Calculated properties

Task: estimate the r2SCAN-D4//ωB97X-D3(BJ) result for the gas-phase dissociative ionization e⁻ + Si(NMe2)(OMe)3 → Si(NMe2)(OMe)2 + OCH3⁺ (rearranged) + 2 e⁻ (remark: not checked against measurements).
Answer: 0 K thermochemical limit for the reaction 12.32 eV

Q: What does PBE0-D3(BJ)//ωB97X-D3(BJ) give for the gas-phase dissociative electron attachment e⁻ + Se(NMe2)2 → Se(NMe2) + NMe2⁻ (remark: not checked against measurements)?
A: The 0 K thermochemical limit for the reaction is 1.30 eV.